DFT results

According to r2SCAN molecular dynamics, the recoil ejection of SiF from the surface of F-terminated Si(111) (one F per surface Si atom) (single trajectory, recoil energy 7.628 eV, whole SiF group kicked along the outward surface normal, 3 Si–Si bonds to the surface, group's Si atom 1.61 Å below the topmost atom, 1.15 nm² cell, 0 K) has a magnetic moment summed over the atomic spheres of the SiF at 9.45 fs of 0.00 Bohr magnetons, a magnetic moment summed over the atomic spheres of the SiF at 20.08 fs of 0.00 Bohr magnetons, a magnetic moment summed over the atomic spheres of the SiF at 33.76 fs of 0.20 Bohr magnetons, a magnetic moment summed over the atomic spheres of the SiF at 50.28 fs of 0.08 Bohr magnetons, a magnetic moment summed over the atomic spheres of the SiF at 68.81 fs of 0.10 Bohr magnetons and a magnetic moment summed over the atomic spheres of the SiF at 91.69 fs of 0.17 Bohr magnetons.